{"compound": "interstitial H near the interface of SiO2 on Si(001) under 1.5% biaxial compression", "system": "0.5 Å into the amorphous SiO2 from interface 1, bonded to 1 Si at charge +1, bonded to 1 Si at charge -1", "method": "TASK", "remark": "one site in one model; shallow levels aren't counted", "stable charge across the gap of Si [e]": 1}
{"compound": "a regular Si-Si bond with added NH near the interface of Si4O5N2 on Si(001)", "system": "1.0 Å into the Si from interface 1", "method": "HISS", "remark": "one site in one model; shallow levels aren't counted; a lower structure may be missing", "stable charge across the gap of Si [e]": 0.00}